Within r2SCAN+U, Ni(O2)F (C2221, No. 20) (at T = 300 K) (remark: metallic, and in good metals electrons carry most of the heat; the lattice part leaves out scattering by electrons, so may be too high) is found to have a κL of 2.2 W/(m K), a lattice thermal conductivity without isotope scattering of 2.2 W/(m K), a phonon thermal conductivity for a grain size of 100 nm of 1.9 W/(m K), a lattice contribution to the thermal diffusivity of 0.68 mm²/s, a heat capacity at constant volume (Cv) of 3.19 MJ/(m³ K) and a heat-capacity-weighted anharmonic linewidth (% of frequency) of 6.9.

calcite-type cobaltous carbonate (at T = 300 K) was studied in r2SCAN+U, where its κL equals 10 W/(m K), its lattice thermal conductivity without isotope scattering equals 10 W/(m K), its phonon thermal conductivity for a grain size of 100 nm equals 7.7 W/(m K), its lattice contribution to the thermal diffusivity equals 3.8 mm²/s, its heat capacity at constant volume (Cv) equals 2.72 MJ/(m³ K) and its heat-capacity-weighted anharmonic linewidth (% of frequency) equals 1.2.

Cu2ZnTiS4 (I-42m, No. 121) was studied in DFT (r2SCAN), where its high-frequency dielectric constant ε∞ equals 9.91, its vibrational part of the static dielectric constant equals 3.26, its refractive index equals 3.15, its refractive index anisotropy (Δn) equals 0.239, its sub-bandgap reflectance equals 0.268 and its electronic polarizability equals 26.9 Å³ per formula unit.

rock-salt SrS (Fm-3m) was studied in r2SCAN+rVV10 and r2SCAN, where its electron Fröhlich parameter αe equals 1.75, its binding energy of the electron polaron equals 65 meV, its electron effective mass including polaronic renormalisation equals 0.60 m_e, its hole Fröhlich coupling constant equals 2.35, its hole polaron stabilization energy equals 88 meV and its hole effective mass including the polaron correction equals 1.5 m_e.

Within DFT (r2SCAN), beryllium diphosphide (BeP2) (P21/c, No. 14) (at T = 300 K) is found to have a lattice contribution to the thermal conductivity along a within one grain of size 100 nm of 14 W/(m K), a b-axis κph within one 100 nm crystallite of 18 W/(m K) and a single-grain lattice thermal conductivity κl (c axis, 100 nm grain) of 30 W/(m K).

Within DFT (r2SCAN), BaCaGe (Pnma) (at 600 K) is found to have a force from third-order IFCs as % of that from second-order IFCs at classical thermal displacements of 27, a percentage contribution of four-phonon processes to the scattering of heat-carrying phonons of 13 and a percentage of κ_lat carried by phonon coherences of 18.

BaPtV2O8 (P-3, No. 147) (at T = 600 K) was studied in DFT (r2SCAN), where its median mean free path (MFP) of heat-conducting phonons equals 4.7 nm, its median group speed of heat-conducting phonon modes equals 2.1 km/s and its median τ of heat-carrying phonons equals 2.3 ps.

Within r2SCAN+rVV10 and r2SCAN, BaAg2SnTeSe3 (P1, No. 1) (remark: signs depend on the cell's orientation) is found to have a d31 coefficient of 1.5 pC/N, a d32 coefficient of -5.9 pC/N, a d33 coefficient of 2.7 pC/N, a d34 coefficient of -17.9 pC/N, a d35 coefficient of 8.9 pC/N and a d36 coefficient of -16.3 pC/N.

Pd2Se3 (Cmcm, No. 63) was studied in r2SCAN+rVV10, where its ω_max equals 264 cm-1, its mean phonon frequency equals 154 cm-1, its Debye temperature from the mean lattice vibrational frequency equals 295 K, its width of the widest forbidden frequency range between phonon bands equals 6 cm-1, its zero-point energy (ZPE) equals 28.6 meV atom⁻¹ and its specific heat at constant volume at 298 K equals 0.263 kJ/(kg K).

Within r2SCAN+rVV10, ZnMnAl4Se8 (P-4, No. 81) is found to have a V/N of 24 Å^3/atom.

Within DFT (r2SCAN), zinc monosulfide (ZnS) (P3m1, No. 156) is found to have a powder SHG coefficient of 6.94 pm/V, a d_max for E(2ω) ∥ E(ω) of 11.5 pm/V and a Miller coefficient of 0.080 pm/V.

Within DFT (r2SCAN), YSc3(BO3)4 (P-1, No. 2) (at T = 300 K) is found to have a κL of 7.4 W/(m K), a lattice thermal conductivity without isotope scattering of 7.5 W/(m K), a phonon thermal conductivity for a grain size of 100 nm of 5.5 W/(m K), a lattice contribution to the thermal diffusivity of 3.0 mm²/s, a heat capacity at constant volume (Cv) of 2.51 MJ/(m³ K) and a heat-capacity-weighted anharmonic linewidth (% of frequency) of 1.6.